Simulation summary

With PET-OMat-S (machine-learned potential), we obtain for NbMoW₂Se₈ (Pmm2, orthorhombic) (remark: doubtful: it includes the strain energy of another functional's geometry) an energy of mixing from NbW3Se8 and NbMo3Se8 in the Pmm2 structure of 4.250 meV/atom.
With PET-OMat-S (machine-learned potential), we obtain for NbMo2WSe8 (Pmm2) (remark: doubtful: it includes the strain energy of another functional's geometry) an energy of mixing from NbW3Se8 and NbMo3Se8 in the Pmm2 structure of 2.374 meV/atom.